First-principles data

formula  space group  system  functional  remark  result
Cu/Pd(111) (single adatom)  -  -  GGA-PBEsol  the same calculation in r2SCAN+rVV10 missed its lab check on barriers  hopping barrier along the easiest diffusion direction 0.130 eV
zinc blende InP  -  In vacancy, charge -1, spin 1, about C2v symmetry, nucleus: P with 3 In at 2.56 Å, with the most spin, mean of 2 alike  HSE  a lower, rearranged state exists; the ground state is unsure; the isotropic part lacks core polarization  ³¹P A-tensor principal component of least magnitude 29.5 MHz; intermediate-magnitude principal value of the ³¹P hyperfine tensor 31.2 MHz; largest-magnitude principal value of the ³¹P hyperfine tensor 382 MHz
tin interstitial in amorphous SiO2  -  defect charge 0, energetically preferred site of each cell, arithmetic mean over cells  r²SCAN  a learned potential made the glass  Sn Bader charge 1.04 e; total magnetisation 0 Bohr magnetons
reaction Mo(CH2CHCH2)Cp(CO)2* → Mo(CH2CHCH2)Cp(CO)* + CO* on Mo(110) precovered with 2.9 CH2CHCH2 per nm²  -  slab area 1.75 × 10⁻¹⁴ cm² per cell  harmonic transition-state theory on RPBE//rev-vdW-DF2  the layer rearranges into a higher form than its reference, and a lower one may exist; an adsorbed state may be short-lived; the search may have missed a lower arrangement of the layer; only an estimate, as no saddle converged; may be too fast, as any rise to the separated fragments isn't counted; the reactant is unbound in this method, so this means little  log10 of the rate constant of the forward reaction in s⁻¹ at 200 °C 7.6; log10 of the rate constant of the forward reaction in s⁻¹ at 300 °C 8.5; log10 of the rate constant of the forward reaction in s⁻¹ at 400 °C 9.2
Si (Fd-3m) with Sb on 1.56% of the Si sites (7.7×10²⁰ cm⁻³)  -  periodic array of neutral dopants, at the undoped r2SCAN lattice, no spin-orbit coupling  HSE06 on r2SCAN geometries  not checked against measurements  shift of the valence band maximum on doping, referenced to the host atomic cores -0.037 eV; band-unfolding weight of the VBM state 99 %; VBM weight on Sb 3.3 %; E_C(doped) − E_C(undoped) with the host cores aligned -0.074 eV; retained spectral weight at the conduction band minimum (CBM) 98 %; percentage contribution of antimony to the conduction band minimum (CBM) 5.0 %
α-cristobalite SiO2(101) with 4.9 single silanols per nm²  -  O atom (in CHCl2HfO2; bonded to C and Hf; one of 2 alike) of the adsorbed product of the step O-HfCl3* + HCOOH → O-HfCl2(O2CH)* + HCl (earlier: HfCl4 binds at O-H and loses Cl as HCl), coverage 0.61 per nm²  PBEsol ΔSCF on r2SCAN+rVV10 geometries  its lab check passed, but had no case like this; the product may have lower forms  E_B(O 1s) (adsorbate-free surface E_vac = 0, calibrated to one experimental line) 538.53 eV; O 1s binding energy shift relative to the substrate peak 0.59 eV
gaseous WCl4  -  10 Pa in N2 carrier gas at 100 Pa  unimolecular rate theory on r2SCAN-D4//PBE0-D3(BJ)  the same calculation in ωB97M-V missed its lab check on main-group rates  log10(k_max / s⁻¹) for total one-step unimolecular decomposition at 100 °C, with k_max an upper bound -37.0; log10(k_max / s⁻¹) for total one-step unimolecular decomposition at 200 °C, with k_max an upper bound -25.7; log10(k_max / s⁻¹) for total one-step unimolecular decomposition at 300 °C, with k_max an upper bound -18.6; log10(k_max / s⁻¹) for total one-step unimolecular decomposition at 400 °C, with k_max an upper bound -13.7
amorphous Al2O3 with 7.2 OH per nm²  -  inhibitor layer of butanoic acid (bound by nPrCOOH + OH* → C4H7O2* + H2O), 1.11 nm² cell  r2SCAN+rVV10  this method missed its lab check on layers' densities and losses; one patch of a glass that a learned potential made; the slab has a lower form  reaction energy per added molecule from 0 to 0.9 per nm² -0.86 eV; reaction energy per added molecule from 0.9 to 1.8 per nm² -0.83 eV; reaction energy per added molecule from 1.8 to 2.7 per nm² -0.62 eV; reaction energy per added molecule from 2.7 to 3.6 per nm² -0.37 eV; reaction energy per added molecule from 3.6 to 4.5 per nm² -0.14 eV; reaction energy per added molecule from 4.5 to 5.4 per nm² 0.59 eV
C on Cl's site in free-standing monolayer ZrNCl (β)  -  -  r2SCAN+rVV10 with spin–orbit coupling  such values missed their lab check  acceptor ionization energy (0/−) 2.31 eV; (0/−) CTL below the CBM -0.12 eV; absolute (0/-1) transition level (vacuum level = 0) -4.63 eV; (−/2−) CTL above the VBM 3.04 eV; (−/2−) CTL below the CBM -0.85 eV; absolute (-1/-2) transition level (vacuum level = 0) -3.90 eV
H atom loss from gas-phase HNSi⁻ to give SiN⁻  -  parent molecule: iminosilylene  ωB97M-V//ωB97X-D3(BJ)  not checked against measurements; more diffuse functions might bind the anion more; the ion is at best metastable  D(0 K) 2.35 eV
surface-bound Ni(CO)4 on silicon-terminated NiSi2(111)  -  -  rev-vdW-DF2  this method missed its lab check  adsorption energy ΔE_ads (exothermic negative) -0.37 eV; reaction energy to form it from solid nickel and gaseous CH4, H2O and H2 7.79 eV
clean TiN(100)  -  etch step Cl2(g) → 2 Cl (each on 1 Ti) (Cl2 breaking its Cl-Cl bond), periodic surface cell, 1.16 nm² in area  r2SCAN+rVV10  not checked against measurements; no saddle was found  activation energy from the initial state 0.00 eV
indium gallium zinc oxide (InGaZnO4)  P2/m  Al–N complex (Al_{Ga}–N_{O}), cations ordered, energetically most favourable configuration at each charge  HSE  the pair may not be bound; the supercell may bias an open shell's anisotropy; not checked against measurements  formation energy sensitivity to equibiaxial tensile strain in the (001) plane for the defect with charge 0, ∂E_form/∂ε 12 meV/%; strain coefficient of the formation energy for uniaxial stress along [100], tension positive, charge state q = 0 8 meV/%
the gas-phase dissociation Fe(CO) → Fe + CO  -  -  ωB97M-V//ωB97X-D3(BJ)  not checked against measurements; a ground state's spin is unsure; the neutral has a lower form  bond dissociation energy at 0 K -0.10 eV
clean Co(0001)  -  reaction Mo(MeCp)(CO)2(NO) → Mo(MeCp)(CO)(NO)* + CO* (Mo(MeCp)(CO)2(NO) = dicarbonyl(methylcyclopentadienyl)(nitrosyl)molybdenum), cell footprint 0.84 nm², gas pressure set to 10 Pa  transition-state theory on rev-vdW-DF2//r2SCAN+rVV10  this method missed its lab check on sticking probabilities; a higher saddle may lie on the way  common logarithm of the forward reaction rate coefficient (per second, from the adsorbed state) at 250 °C 10.0
polar orthorhombic (Pca21) Hf0.5Zr0.5O2 with Ge on 3.12% of the cation sites and uncompensated vacancies on 3.12% of the O sites  -  stress-free, one quasi-random Zr16Hf15GeO62 cell  DFT-LDA  not checked against measurements  computed bandgap (counting any defect levels) 1.86 eV
gaseous SiHF⁺  -  doublet, cation of: fluorosilylene  ωB97X-D3(BJ)  -  harm. freq. (mode 1/3, ascending) 672 1/cm; harm. freq. (mode 2/3, ascending) 1035 1/cm; harm. freq. (mode 3/3, ascending) 2019 1/cm
N solute at the Σ9(114)[1-10] STGB in fcc Ir  -  1.25 nm² per solute atom  r²SCAN  only its sign was checked against measurements; the parted cell's thin grains changed as it relaxed  free-surface minus interface segregation energy per solute atom (Rice-Wang, negative = embrittling), with the most stable site on either fracture surface -1.87 eV; Δ(2γ_int), solute at its most stable site on either fracture surface -0.24 J/m²
the gas-phase dissociative ionization e⁻ + ZnMe(OH) → ZnMe + OH⁺ + 2 e⁻  -  -  r2SCAN-D4//ωB97X-D3(BJ)  not checked against measurements  0 K thermochemical limit for the reaction 17.26 eV
the gas-phase dissociation TaO(OMe)2 → TaO(OMe) + OCH3  -  -  ωB97M-V//ωB97X-D3(BJ)  not checked against measurements; spin-contaminated  bond dissociation energy at 0 K 4.95 eV
a-In–Ga–Zn–O with cation ratio In:Ga:Zn = 4:2:3  -  Zn atom (neighbours O at 1.91, 1.99, 2.00 and 2.03 Å; nearest metal Zn at 2.76 Å; 2.0 Å from the defect) at an O vacancy (charge +2; the missing O was bonded to 2 In, 1 Ga and 1 Zn; nearest metals Zn at 2.0 Å, In at 2.3 Å, In at 2.4 Å, Ga at 2.5 Å and Ga at 2.7 Å)  HSE06 ΔSCF on r2SCAN geometries  not checked against measurements; a learned potential made the glass; without the cell's charged background, about 0.2 eV higher per unit of positive charge  Zn 2p core-level shift (CLS) from the mean Zn binding energy in the pristine film 0.46 eV
the gas-phase dissociative ionization e⁻ + IrMe(CO)4 → Ir(CO)4⁺ + CH3 + 2 e⁻  -  -  PBE0-D3(BJ)//ωB97X-D3(BJ)  not checked against measurements  0 K thermochemical limit for the reaction 9.20 eV
HfSiO4  I41/amd  vacancy of O next to a vacancy of O, charge -3, spin 1/2, about C1 symmetry, nucleus: O with 1 Si at 1.71 Å and 2 Hf at 2.08 to 2.17 Å, 3.76 Å from the atom with the most spin  HSE  -  ¹⁷O hyperfine coupling (A_xx + A_yy + A_zz)/3 -22.6 MHz; anisotropic ¹⁷O hyperfine coupling constant b (A∥ = a + 2b) -2.60 MHz; N↑ − N↓ in the atom's Voronoi cell 0.020 electrons; s contribution to the site's PAW-sphere spin magnetisation 0.002 electrons; integrated p spin density inside the atomic PAW sphere 0.011 electrons
cubic SrTiO3  -  substitutional Zn impurity at the Sr site  r2SCAN with HSE06 band edges  -  lowest stable charge state q 0.00 e
the gas-phase ion-pair formation e⁻ + WH2Cl4 → WH2Cl3⁺ + Cl⁻ + e⁻  -  -  B2GP-PLYP-D3(BJ)//ωB97X-D3(BJ)  not checked against measurements  0 K thermochemical limit for the reaction 7.40 eV
bare Mo(110) versus amorphous SiO2 with 4.1 F per nm²  -  initial uptake of MoCl5 with no inhibitor, precursor at 10 Pa  transition-state theory on r2SCAN+rVV10 (no better than guessing on published processes)  this method missed its lab check on sticking probabilities; first steps on ideal surfaces, not a film's selectivity; one patch of a glass that a learned potential made; the limits are for a further step that takes 1 s or no time; the slab has a lower form; this approach missed its lab check on selectivity; uptake on Mo(110) may be too high  lower limit of log10 of the uptake rate on Mo(110) over that on fluorinated SiO2 (250 °C) 10.7; lower limit of log10 of the uptake rate on Mo(110) over that on fluorinated SiO2 (400 °C) 9.4; lower limit of log10 of the uptake rate on Mo(110) over that on fluorinated SiO2 (550 °C) 8.6; upper limit of log10 of the uptake rate on Mo(110) over that on fluorinated SiO2 (250 °C) 13.8; upper limit of log10 of the uptake rate on Mo(110) over that on fluorinated SiO2 (400 °C) 14.8; upper limit of log10 of the uptake rate on Mo(110) over that on fluorinated SiO2 (550 °C) 15.4
reaction of adsorbed NH3 with adsorbed F to form adsorbed NH2 and adsorbed HF on the Si-terminated (112) surface of MoSi2 in the tetragonal structure  -  -  harmonic transition-state theory on rev-vdW-DF2  this method missed its lab check on barriers  common logarithm of the rate constant of the forward reaction in s⁻¹ per site, at 200 °C and unit coverages 0.7; common logarithm of the rate constant of the forward reaction in s⁻¹ per site, at 300 °C and unit coverages 3.2; common logarithm of the rate constant of the forward reaction in s⁻¹ per site, at 400 °C and unit coverages 4.5
O vacancy in the vicinity of the a-In3GaZn2O8/a-HfO2 interface  -  d = 2.9 Å from interface 1 into a-In3GaZn2O8, first shell 2 Ga / 2 In  HISS  one site in one model; the glass itself may hold the carrier; includes a wider rearrangement of the stack; not converged with the cell's size; a lower structure may be missing; the same calculation in HSE06 missed its lab check  E_t − E_v (+2/0), a-In3GaZn2O8 3.14 eV
non-crystalline Si4O5N2  -  one CH4 molecule, bottleneck in one amorphous cell, ringed by 6 Si, 1 N and 5 O atoms, centred 1.97 Å from the closest atom of the unperturbed matrix, shortest contact d(H–N) = 2.04 Å  PBE0-D3(BJ) on r2SCAN+rVV10 geometries  not checked against measurements; a learned potential made the glass  activation energy of permeability (peak of the lowest-barrier path across the glass, gas-phase reference) 2.78 eV; activation energy for diffusion, from the most stable site to the top of the easiest path through the glass 3.10 eV
monoclinic HfO2  P21/c  F–N complex (F_{O}–N_{O}), charge +1, spin 1/2, on the O site with 3 Hf at a mean 2.08 Å and the O site with 3 Hf at a mean 2.08 Å, about C1 symmetry, nucleus: Hf with 6 O at 2.04 to 2.23 Å and 1 N at 2.12 Å, 2.12 Å from the atom with the most spin  r2SCAN on HSE06 geometries  this charge is never the stable one; the isotropic part lacks core polarization  ¹⁷⁷Hf isotropic hyperfine parameter a_iso -27.4 MHz; dipolar ¹⁷⁷Hf hyperfine coupling constant T (A∥ = a_iso + 2T) -0.88 MHz
a-In–Ga–Zn–O with cation ratio In:Ga:Zn = 5:1:6  -  Zn atom (bonded to 4 O at 1.92 to 2.02 Å), pristine, quenched model 2  LAK on r2SCAN geometries  such values missed their lab check; a learned potential made the glass  ⁶⁷Zn quadrupole coupling C_Q (eQV_zz/h) -15.6 MHz
Hf(NCO)3(g) dissociating to Hf(NCO)2(g) and NCO(g)  -  -  r2SCAN-D4//ωB97X-D3(BJ)  not checked against measurements  bond dissociation energy at 0 K 5.48 eV